When Y2Al3 (space group Fdd2) is calculated with r2SCAN, the Y 4d orbital occupancy per atom is 2.1, the Y 4d-band center vs. E_F (occupied states) is -1.65 eV, the Al 3p orbital occupancy per atom is 2.3 and the Al 3p-band center vs. E_F (occupied states) is -2.55 eV. When InGa6Sn (space group Amm2) is calculated with r2SCAN, the Ga 4p orbital occupancy per atom is 1.9, the Ga 4p-band center vs. E_F (occupied states) is -3.82 eV, the Sn 5s orbital occupancy per atom is 1.3, the Sn 5s-band center vs. E_F (occupied states) is -6.94 eV, the Sn 5p orbital occupancy per atom is 2.3 and the Sn 5p-band center vs. E_F (occupied states) is -3.48 eV. When TaRh3Zn2 (space group P4/mmm) is calculated with r2SCAN, the Ta 5d orbital occupancy per atom is 3.8, the Ta 5d-band center vs. E_F (occupied states) is -4.00 eV, the Rh 4d orbital occupancy per atom is 8.5, the Rh 4d-band center vs. E_F (occupied states) is -3.02 eV, the Zn 3d orbital occupancy per atom is 10 and the Zn 3d-band center vs. E_F (occupied states) is -7.28 eV. We ran r2SCAN on CaPtSbO6 (space group P-31c) and found that its Pt 5d orbital occupancy per atom is 7.3, its Pt 5d-band center vs. E_F (occupied states) is -4.22 eV, its Sb 5s orbital occupancy per atom is 0.7, its Sb 5s-band center vs. E_F (occupied states) is -8.02 eV, its Sb 5p orbital occupancy per atom is 1.0 and its Sb 5p-band center vs. E_F (occupied states) is -4.98 eV. We ran r2SCAN on Na2MgSiO4 (space group Pna21) and found that its Si 3p orbital occupancy per atom is 0.9, its centre of gravity of the occupied Si 3p states with respect to the top of the valence band is -3.27 eV, its O 2p orbital occupancy per atom is 5.3 and its centre of gravity of the occupied O 2p states with respect to the top of the valence band is -1.74 eV. We ran r2SCAN on Y6P3SeS2 (space group C2/m) and found that its Y 4d orbital occupancy per atom is 2.0, its P 3p orbital occupancy per atom is 4.0, its P 3p-band center vs. E_F (occupied states) is -3.40 eV, its Se 4p orbital occupancy per atom is 4.7, its Se 4p-band center vs. E_F (occupied states) is -4.85 eV and its S 3p orbital occupancy per atom is 4.7. When C22H32N8O10PtS4 (space group P-1) is calculated with r2SCAN+rVV10, the C 2p orbital occupancy per atom is 2.5, the centre of gravity of the occupied C 2p states with respect to the top of the valence band is -6.22 eV, the O 2p orbital occupancy per atom is 4.8, the centre of gravity of the occupied O 2p states with respect to the top of the valence band is -4.48 eV, the S 3p orbital occupancy per atom is 4.3 and the centre of gravity of the occupied S 3p states with respect to the top of the valence band is -3.07 eV. We ran r2SCAN on V11Rh (space group Immm) and found that its V 3d orbital occupancy per atom is 4.0, its V 3d-band center vs. E_F (occupied states) is -1.40 eV, its Rh 4d orbital occupancy per atom is 8.2 and its Rh 4d-band center vs. E_F (occupied states) is -3.64 eV. We ran r2SCAN+U on BaErFe4O7 (space group C2) and found that its O 2p orbital occupancy per atom is 5.2 and its centre of gravity of the occupied O 2p states with respect to the top of the valence band is -4.09 eV. When BaSr4InAl5 (space group P-6m2) is calculated with r2SCAN, the Ba 5p orbital occupancy per atom is 5.9, the Ba 5p-band center vs. E_F (occupied states) is -13.59 eV, the In 5s orbital occupancy per atom is 1.6, the In 5s-band center vs. E_F (occupied states) is -4.86 eV, the In 5p orbital occupancy per atom is 3.2 and the In 5p-band center vs. E_F (occupied states) is -0.76 eV. We ran r2SCAN on La2YIn (space group I4/mmm) and found that its La 5d orbital occupancy per atom is 2.4, its La 5d-band center vs. E_F (occupied states) is -1.17 eV, its La 4f orbital occupancy per atom is 0.1, its La 4f-band center vs. E_F (occupied states) is -0.77 eV, its Y 4d orbital occupancy per atom is 1.8 and its Y 4d-band center vs. E_F (occupied states) is -1.09 eV. When BaGaAlSe4 (space group P4/nbm) is calculated with r2SCAN+rVV10, the Se 4p orbital occupancy per atom is 4.8 and the centre of gravity of the occupied Se 4p states with respect to the top of the valence band is -1.61 eV. We ran r2SCAN on Ta2AlB (space group P63/mmc) and found that its Ta 5d orbital occupancy per atom is 3.9, its Ta 5d-band center vs. E_F (occupied states) is -2.68 eV, its Al 3p orbital occupancy per atom is 2.2, its Al 3p-band center vs. E_F (occupied states) is -2.88 eV, its B 2p orbital occupancy per atom is 2.5 and its B 2p-band center vs. E_F (occupied states) is -3.25 eV. We ran r2SCAN on Ba2SiO2S2 (space group P21/m) and found that its S 3p orbital occupancy per atom is 5.1 and its centre of gravity of the occupied S 3p states with respect to the top of the valence band is -1.42 eV. We ran r2SCAN+rVV10 on Y6SnSb2Te3 (space group C2/m) and found that its Y 4d orbital occupancy per atom is 2.1, its Y 4d-band center vs. E_F (occupied states) is -3.11 eV, its Sn 5s orbital occupancy per atom is 1.3, its Sn 5s-band center vs. E_F (occupied states) is -7.58 eV, its Sn 5p orbital occupancy per atom is 3.3 and its Sn 5p-band center vs. E_F (occupied states) is -1.90 eV. We ran r2SCAN on Sc2Ni4GaGe3 (space group P-4m2) and found that its Sc 3d orbital occupancy per atom is 1.8, its Sc 3d-band center vs. E_F (occupied states) is -2.12 eV, its Ni 3d orbital occupancy per atom is 8.9, its Ni 3d-band center vs. E_F (occupied states) is -2.28 eV, its Ga 4s orbital occupancy per atom is 1.2 and its Ga 4s-band center vs. E_F (occupied states) is -7.17 eV.